First-principles data

| Compound | Space group | Method | E_f [eV atom⁻¹] |
|---|---|---|---|
| TaMo₁₅ | Pm3̄m | r2SCAN meta-GGA | -0.04 |
| C13H17NO2S | P-1 | r2SCAN+rVV10 | -0.18 |
| Co2TaGa | Fm-3m | r2SCAN meta-GGA | -0.37 |
| Ti₂GaN | R3̄m | r2SCAN meta-GGA | -1.27 |
| Ra₃IrO₆ | C2/m | r2SCAN meta-GGA | -2.11 |
| Tl₂Mn₂CrS₆ | C2/m | r2SCAN meta-GGA | -0.79 |
| Y₃Rh₂PdIn₃ | P6̄2m | r2SCAN meta-GGA | -0.85 |
| TlMnPuS₃ | P2₁/m | r2SCAN+rVV10 | -1.34 |
| CsLaHgCl6 | P-31c | r2SCAN+rVV10 | -2.00 |
| BaPdZn₂Ga | P4/mmm | r2SCAN meta-GGA | -0.39 |
| PdCuAu₂ | P4/mmm | r2SCAN meta-GGA | -0.10 |
| La₂MgSnO₆ | R3̄ | r2SCAN meta-GGA | -3.06 |
| NiCu₂Zn | Pmm2 | r2SCAN meta-GGA | -0.09 |
| ScAg₄In | F4̄3m | r2SCAN meta-GGA | -0.14 |
| V₄InGaN₂ | P6̄m2 | r2SCAN meta-GGA | -0.78 |
| Na3Cd4F12 | Im-3 | r2SCAN meta-GGA | -2.46 |
| MoCo | R3̄m | r2SCAN meta-GGA | 0.10 |
| Nb₄SnC₂Te | P6̄m2 | r2SCAN meta-GGA | -0.46 |
| SrCrU2N5 | Immm | r2SCAN meta-GGA | -1.40 |
| Ba₂AgAl₃ | Cm | r2SCAN meta-GGA | -0.25 |
| CaInAs | P4/nmm | r2SCAN+rVV10 | -0.88 |
| Pd₆Ag₂Au | Fmmm | r2SCAN meta-GGA | -0.05 |
| Zr₄W₂Ga₃C₃ | C2/c | r2SCAN meta-GGA | -0.65 |
| La2Pt4Sn3Ge | P-4m2 | r2SCAN meta-GGA | -0.96 |